First-principles data

According to r²SCAN, Cd$_{15}$Sr$_2$Na$_2$(0001) (No. 166) (remark: perhaps lowered by a distortion) has a surface energy of 0.60 J/m².
According to r2SCAN+rVV10, BiAgPd$_3$(101) (No. 11) has a surface energy of 1.33 J/m².
According to r²SCAN, ReHf(111) (No. 221) has a surface energy of 2.90 J/m².
At the r²SCAN level, NiFe$_3$(20-21) (No. 194) shows a surface energy of 1.72 J/m².
At the r²SCAN level, the (01-15) surface of InSnO2 (R-3m) shows a surface energy of 0.49 J/m².
According to r²SCAN, inverse perovskite InSc$_3$N(110) has a surface energy of 1.86 J/m².
According to r2SCAN+D4, Th$_2$SeI$_2$(0001) (No. 166) has a surface energy of 0.09 J/m².
At the r²SCAN level, the (10-12) surface of Hf2ZrN (P63/mmc) shows a surface energy of 1.93 J/m².